First-principles data

compound & space group & case & method & remark & result \\
\hline
AgCuB2Se4 & I-4, tetragonal & - & r2SCAN meta-GGA & doubtful & hole effective mass (harmonic mean over directions) 0.551 m_e \\
vacancy-ordered double perovskite Cs2TeBr6 & - & chlorine-on-bromine substitution (ClBr), on 1 of 24 sublattice sites & r2SCAN+D3(BJ) & - & substitution energy -0.2 eV \\
In4CuPd & I422, tetragonal & - & DFT (PBEsol) & without LO-TO splitting & highest Γ-point phonon frequency 200 cm⁻¹ \\
kotulskite (PdTe) & P63/mmc & Hf substituting for Pd, 1 in 16 & HSE06 hybrid DFT & - & substitution energy -0.7 eV \\
Al6Au2Ba2Si3 & I4mm, tetragonal & neutral vacant aluminum site (VAl) (4-fold site), 26 atoms/cell & HSE06 hybrid DFT & - & density of states within about 0.4 eV of the Fermi energy 0.217 states/eV per atom \\
(100)-oriented AlPt8 surface & I4/mmm, tetragonal & 4.1 Å slab & SG4 & - & E_vac − EF 5.1 eV \\
Sc2NbZn & P4/mmm & neutral Sc-on-Zn antisite, 32-atom cell & r2SCAN meta-GGA & - & average outward relaxation of the first-neighbor shell around the defect 0.037 Å; displacement d_max of the most displaced host atom 0.106 Å \\
Ga4Zn8ScLa & C2/m, monoclinic & - & DFT (PBEsol) & - & atomic volume 17 Å3/atom \\
GaIn3Se4 & R3m, rhombohedral & neutral vacant gallium site (VGa), 32 atoms/cell & r2SCAN+D3(BJ) & - & largest local magnetic moment (spin contribution) 0.098 μB \\
(111)-oriented Ga6FeY2 surface & Fm-3m, cubic & 9.9 Å slab & DFT (PBEsol) & - & net magnetization 0.2 μB per atom \\
Mo2Ti & - & thin film exposing the (110) face, thickness ≈ 11 Å, Ta substituted for the outermost Ti & HSE12s+SOC & - & E_vac − EF 4.7 eV \\
(001)-oriented AgBS2 surface & C2/c, monoclinic & 9.2 Å slab & DFT (PBEsol) & - & ionization potential 6.0 eV \\
MoTi3 & Imma, orthorhombic & - & DFT (PBEsol) & - & E_f 0.0 eV atom⁻¹ \\
NiPt2Pd3Ge3 & Pm, monoclinic & - & DFT (PBEsol) & - & density of states within about 0.4 eV of the Fermi energy 0.264 states/eV per atom \\
Nb4ZnAlC2 & P-6m2 & neutral Zn-on-C antisite, 32-atom cell & r2SCAN meta-GGA & - & density of states within about 0.4 eV of the Fermi energy 0.431 states/eV per atom \\
(100)-oriented Hg4CdSSe4 surface & I-4m2, tetragonal & 8.6 Å slab & DFT (PBEsol) & - & ionization potential 5.4 eV \\